β-Ga2O3 (C2/m), Li on Ga's site next to a vacancy of O, in its lowest form at each charge / DD-r2SCAN (remark: not checked against measurements) / relaxation volume for q = +1, E_F at the VBM 3.0 Å³ / relaxation volume of the defect with charge +1, electron chemical potential at the CBM 10.2 Å³
tBuNH2 adsorbed on Si(100)-(2×1), with one H on each dimer atom, undissociated, 0.85 molecules/nm² / HSE06-D3//r2SCAN+rVV10 (remark: not checked against measurements) / E_ad (negative values indicate attraction to the surface) -0.35 eV
α-quartz silica, K–Ge defect pair (K_i–Ge_Si), net charge +1 e / r2SCAN (remark: such values missed their lab check) / initial-state O 1s core-level shift (CLS, binding-energy scale) from pristine bulk for one atom in the shell 3.2 Å from the defect center, higher in value of the shell's 2 site classes 1.21 eV / O 1s E_B(defective) − E_B(pristine) in the initial-state picture for an atom 3.4 Å from the defect centre 0.99 eV / Si 2p E_B(defective) − E_B(pristine) in the initial-state picture for an atom 3.7 Å from the defect centre 1.11 eV / O 1s E_B(defective) − E_B(pristine) in the initial-state picture for an atom 3.7 Å from the defect centre 1.18 eV / Si 2p E_B(defective) − E_B(pristine) in the initial-state picture for an atom 3.8 Å from the defect centre 0.90 eV / O 1s E_B(defective) − E_B(pristine) in the initial-state picture for an atom 4.2 Å from the defect centre 1.01 eV
2H-aluminum nitride, vacancy–O defect pair (VN–ON), most favourable atomic arrangement for each defect charge / DD-r2SCAN (remark: not checked against measurements) / algebraically smallest eigenvalue of P_ij, the elastic dipole tensor, in the +1 charge state with E_F at the valence-band edge (positive if the crystal expands) -8.1 eV / elastic dipole tensor, middle principal component, q = +1, E_F at VBM, positive if the defect expands the lattice -4.9 eV / largest principal value of the elastic dipole tensor in charge state +1 with the Fermi level at the VBM (positive for lattice expansion) 7.2 eV
the reaction Ni(PF3)4(g) + 2 Al(CH3)2Cl(g) + 3/2 H2(g) → NiAl(s) + Al(CH3)Cl2(g) + 4 PF3(g) + 3 CH4(g) / optB88-vdW//rev-vdW-DF2 (remark: this method missed its lab check, putting depositions too far uphill) / electronic energy change of the reaction, ΔE -1.06 eV / Gibbs free energy of reaction at 200 °C and 1 bar partial pressure of each gas -3.27 eV / Gibbs free energy of reaction at 300 °C and 1 bar partial pressure of each gas -3.73 eV / Gibbs free energy of reaction at 400 °C and 1 bar partial pressure of each gas -4.17 eV
H2S adsorbed on bare Cu2O(111), coverage 0.81 per nm², intact / RPA+rSE@PBEsol//r2SCAN+rVV10 (remark: distant slab atoms move, so it may depend on the cell's size; the surface is metastable, as it has a lower form) / E_ad (negative values indicate attraction to the surface) -1.52 eV
the reaction H2O* + O* → 2 OH* on Al-terminated γ-TiAl(110) / rev-vdW-DF2 (remark: this method missed its lab check; the top lies below the separated reactants or products) / activation energy E_a (reference: reactants adsorbed separately) -0.07 eV
Ba-doped α-PbO2-type TiO2 (1 Ba_Ti + 1 V_O per 8 f.u.), most stable configuration found, fully relaxed cell, P1 symmetry / HSE06 on r2SCAN+rVV10 geometries (remark: not checked against measurements; the α-PbO2-type cell is probably only metastable; the α-PbO2-type cell is partly reconstructed; the α-PbO2-type cell's phonons weren't tested) / calculated electronic band gap 4.2 eV
amorphous InGaZnO4, O atom (bonded to 1 In, 1 Ga and 2 Zn; 2.77 Å from the defect) at an O vacancy holding one H (charge +1; as H on metal; the missing O was bonded to 1 In, 1 Ga and 2 Zn; nearest metals Ga at 1.9 Å, Zn at 2.3 Å, Zn at 2.4 Å, In at 2.5 Å and Zn at 3.2 Å) / LAK on r2SCAN geometries (remark: such values missed their lab check; a learned potential made the glass) / ¹⁷O QCC (C_Q) 1.55 MHz
β-molybdenum disilicide (P6222, no. 180), Fe at an interstitial site (Fe_i) / r2SCAN with HSE06 band edges (remark: a lower state may be missing; a further charge may be stable; this method missed its lab check) / maximum stable charge state 0.00 e / lowest stable charge state q -2 e
S at the Σ11 [1-10] symmetric tilt grain boundary with (332) boundary plane in fcc Cu, interstitial segregant, 0.83 atoms/nm² of boundary / r2SCAN / minimum S-Cu distance 2.23 Å / Bader partial charge on the S solute -0.83 e / Δδ_n (normal expansion, relative to clean GB) 0.09 Å
gas-phase negative ion formation via e⁻ + SiH2F → SiHF⁻ + H / CCSD(T)//ωB97X-D3(BJ) (remark: not checked against measurements) / thermochemical reaction threshold ΔE(0 K) 1.77 eV
pristine TiN(100), reaction [C4H9S]* + Mo(NtBu)2(NMe2)2 → NMe2* + [C4H9S]Mo(NtBu)2(NMe2) (Mo(NtBu)2(NMe2)2 = bis(tert-butylimido)bis(dimethylamido)molybdenum) at a full inhibitor layer of butanethiol (bound by BuSH → C4H9S* + ½ H2; 5.6 per nm²), less one molecule per cell,, 1.78 nm² slab cell, gas phase at 10 Pa / transition-state theory on optB88-vdW//r2SCAN+rVV10 (remark: not checked against measurements; from a constrained structure, not a true saddle; its electronic state is in doubt; the reference layer relaxed to a lower form; with estimated vibrations) / base-10 logarithm of the unimolecular rate constant from the adsorbed state in s⁻¹ at 250 °C -49.5
clean tungsten (110) surface, bis(cyclopentadienyl)dihydridomolybdenum adsorbed on a full inhibitor layer of (dimethylamino)trimethylsilane (bound by SiMe3(NMe2) → SiC5H14N* + ½ H2; 2.0 per nm²), less one molecule per cell,, surface cell area 1.48 nm² / optB88-vdW//r2SCAN+rVV10 (remark: not checked against measurements) / molecular E_ads, negative for exothermic adsorption -3.75 eV
MgCl2 (10-14) surface, reaction Mg(Me2amd)2* → Mg vacancy + Mg(Me2amd)2(g) (Me2amd = N,N'-dimethylacetamidinate) at a top Mg atom (originally bonded to 5 Cl), 1.56 nm² supercell / HSE06-D3(BJ)//r2SCAN+rVV10 (remark: not checked against measurements) / E_des of the etch product 3.14 eV
clean molybdenum (110) surface, reaction C4H10O3P* + H2O → BuPO3H2 + OH* at a full inhibitor layer of butylphosphonic acid (bound by BuPO3H2 → PC4H10O3* + ½ H2; 5.9 per nm²), surface cell area 1.54 nm² / r2SCAN+rVV10 / Bader charge on the reacting H atom in the transition state 0.65 e
CsCl-type RhY, after r2SCAN structural relaxation / HSE06 + Boltzmann transport with a constant mean free path (remark: the same calculation in r2SCAN missed its lab check; the mean Hall coefficient's sign depends on the scattering that is assumed) / single-band carrier concentration at 295 K from the absolute value of the mean R_H 63.5 ×10²² cm⁻³ / 295 K Hall mobility per nm of MFP 0.0661 cm2/V·s
process (CF3)2CHOH(g) + e⁻ → CF3CH(O)CF3(g) + H⁺(g) + 2e⁻, parent molecule: hexafluoroisopropanol / CCSD(T)//ωB97X-D3(BJ) / thermochemical reaction threshold ΔE(0 K) 18.31 eV
the reaction CH3CNHCH* → CH3CNHC* + H* on Ru(10-15) / harmonic transition-state theory on rev-vdW-DF2 (remark: this method missed its lab check on barriers) / log10 of the rate constant of the forward reaction in s⁻¹ at 200 °C 10.0 / log10 of the rate constant of the forward reaction in s⁻¹ at 300 °C 10.6 / log10 of the rate constant of the forward reaction in s⁻¹ at 400 °C 11.0 / log10 of the reverse reaction rate per site in s⁻¹ at unit coverages and 300 °C 2.9
an isolated pair of neutral Ar and Ta atoms, lowest electronic state found, head-on collision, by centre-of-mass energy / scalar-relativistic r2SCAN (remark: not checked against measurements) / minimum internuclear distance at a collision energy of 300 eV 0.833 Å / minimum internuclear distance at a collision energy of 1000 eV 0.595 Å / minimum internuclear distance at a collision energy of 3000 eV 0.4221 Å
β-Ga2O3 (C2/m) with Ge on 2.5% of the Ga sites (9.5×10²⁰ cm⁻³), periodic array of neutral dopants, site beside 4 O, at the undoped r2SCAN lattice, site symmetry m, no spin-orbit coupling / HSE06 on r2SCAN geometries (remark: this method missed its lab check; another form is close in energy, and other methods may prefer it) / absorption-edge blueshift of the pristine host in the rigid-band approximation (RBA) at equivalent electron doping 1.058 eV / m*_opt (undoped host, rigid bands, same electron concentration) 0.413 m_0 / unscreened plasma frequency ħω_p (rigid-band model of the undoped host, same electron density) 1.78 eV
gaseous In(MeCp)Me2, name: dimethyl(methylcyclopentadienyl)indium / ωB97X-D3(BJ) / vibrational zero-point energy 4.961 eV
Si0.5Ge0.5(100)-(2×1), with one F on each dimer atom, etch step (*Si)SiF3 + F(g) → *Si• + SiF4(g) (F• breaking the last Si-Si back bond; once the site has reacted with 2 F2), starting site geometry: one Si bound to F (1.56 Å), F (1.59 Å), F (1.60 Å) and Si (2.34 Å), cell area: 1.22 nm² / rev-vdW-DF2//r2SCAN+rVV10 (remark: not checked against measurements; its electronic state is in doubt; one random arrangement of the alloy) / ΔE from separated reactants to adsorbed products, prior to desorption -4.80 eV / reaction energy of the product desorption step 0.42 eV
hydrogen interstitial defect in amorphous In-Ga-Zn oxide of metal composition In:Ga:Zn = 3:1:2, average over sites / r2SCAN + transition-state theory (remark: a learned potential made the glass; not checked against measurements; in r2SCAN it would probably ionise first at some sites) / log10 of the hop rate (s⁻¹) for the lowest-barrier H jump between metal atoms, charge state -1, 100 °C 2.2 / log10 of the hop rate (s⁻¹) for the lowest-barrier H jump between metal atoms, charge state -1, 250 °C 5.3 / log10 of the hop rate (s⁻¹) for the lowest-barrier H jump between metal atoms, charge state -1, 400 °C 7.1